At the DFT (r2SCAN) level, Mo5Si3 [I4/mcm] (W5Si3-type structure, in shear on (010) along [001], other stresses relaxed) (remark: this method missed its lab check) shows an ideal shear strength (first maximum of the true stress) of 17.3 GPa and a theoretical shear strength normalised by the shear modulus of 0.151.